Simulation summary

DFT-HSE06 gives Er3F5O2 [Pnma, No. 62] (remark: 4f levels left out) a calculated direct band gap of 7.56 eV and a calculated fundamental gap including spin–orbit effects of 7.56 eV.

HSE06+D3 predicts that Mg2ZnSe2S [Cmc21] has a calculated direct band gap of 3.71 eV, a calculated fundamental gap including spin–orbit effects of 3.62 eV, a crystal density of 3.65 g/cm^3 and an energy relative to competing phases of 88 meV atom⁻¹.

DFT-HSE06 gives ordered CuIn0.5Al0.5Se0.5S1.5 [P1, No. 1] a calculated direct band gap of 1.88 eV and a calculated fundamental gap including spin–orbit effects of 1.88 eV.

DFT-HSE06 predicts that half-Heusler PtSbSc [F-43m, No. 216] has a calculated direct band gap of 1.30 eV and a calculated fundamental gap including spin–orbit effects of 0.78 eV.